{"compound": "K2PbGeBr6", "space_group": "R3, #146", "system": "P = 3 GPa", "method": "r2SCAN", "lowest q = 0 optical phonon frequency ν_opt (minus sign if imaginary) [cm⁻¹]": 22.93, "average electronic part of the relative permittivity": 4.742, "mean long-wavelength refractive index": 2.178}
{"compound": "HgZn3S2Se2", "space_group": "Amm2, #38", "method": "GLLB-SC", "calculated lowest direct bandgap [eV]": 1.376}
{"compound": "CaZrCu2", "space_group": "P4/mmm, #123", "method": "AM05", "volume per atom [Å3/atom]": 19}
{"compound": "CoPtNi2N", "space_group": "P4/mmm", "method": "AM05", "remark": "not the ground state", "net spin moment [μB per atom]": 0.0}